Calculated properties

We ran GGA-PBE on rock-salt titanium carbide (Fm-3m) (under uniaxial strain of +1% in the [001] direction) and found that its density of states within about 0.2 eV of the Fermi level is 0.152 states/eV per atom, its mean Fermi velocity is 5.608 10⁵ m/s, its energy relative to the unstrained cell is 1.351 meV/atom and its uniaxial stress, positive in tension is 4.359 GPa. We ran GGA-PBEsol on monoclinic ordered ZrSi0.75Ge0.25 (P2/m) (at the lattice parameters of Ti4Si3Ge) and found that its density of states within about 0.2 eV of the Fermi level is 0.352 states/eV per atom. When tetragonal Ba2FeSnO6 (P4/mmm) (-2.25% [001] uniaxial strain, lateral dimensions fixed) is calculated with GGA-PBE (remark: doubtful), the density of states within about 0.2 eV of the Fermi level is 0.091 states/eV per atom and the spin polarisation near the Fermi level is 13.72 %. When cubic lanthanum hexaboride (Pm-3m) is calculated with GGA-PBE, the density of states within about 0.2 eV of the Fermi level is 0.126 states/eV per atom. When monoclinic PtAgCu4 (Pm) (ε_biax = -0.5% in the (001) plane) is calculated with GGA-PBE, the density of states within about 0.2 eV of the Fermi level is 0.290 states/eV per atom. We ran WC on titanium nitride and found that its density of states within about 0.2 eV of the Fermi level is 0.405 states/eV per atom, its mean Fermi velocity is 7.274 10⁵ m/s, its shear modulus (Hill average) is 198.6 GPa, its Young's modulus (Hill average) is 487.1 GPa, its elastic constant C11 is 631.6 GPa and its elastic constant C12 is 129.1 GPa. In the lab, it shows a shear modulus of 192 GPa (cubic), a Young's modulus of 343 GPa, a C11 of 631 GPa (cubic) and a C12 of 165 GPa (cubic). When Ta (Fm-3m) is calculated with AM05, the density of states within about 0.2 eV of the Fermi level is 1.232 states/eV per atom and the mean Fermi velocity is 5.566 10⁵ m/s. When rock-salt niobium carbide is calculated with GGA-PBE, the density of states within about 0.2 eV of the Fermi level is 0.370 states/eV per atom and the mean Fermi velocity is 8.027 10⁵ m/s. When hexagonal ordered Si0.5Ge0.5 (P63/mmc) is calculated with GGA-PBEsol, the density of states within about 0.2 eV of the Fermi level is 0.363 states/eV per atom, the mean Fermi velocity is 11.16 10⁵ m/s, the shear modulus (Hill average) is 28.10 GPa, the Young's modulus (Hill average) is 75.58 GPa, the energy relative to the P3m1 structure is 260.9 meV/atom and the Poisson's ratio (Hill average) is 0.345. When trigonal ordered Hf1.5Ti0.5AlC (P3m1) (ε_biax = -0.75% in the (10-10) plane) is calculated with vdW-DF-C09, the density of states within about 0.2 eV of the Fermi level is 0.321 states/eV per atom. When tetragonal TiRu2Cu (P4/mmm) is calculated with optB86b-vdW, the density of states within about 0.2 eV of the Fermi level is 1.132 states/eV per atom and the mean Fermi velocity is 3.347 10⁵ m/s. We ran PBE+SOC on monoclinic PtPd3Ge4 (Pm) and found that its density of states within about 0.2 eV of the Fermi level is 0.293 states/eV per atom.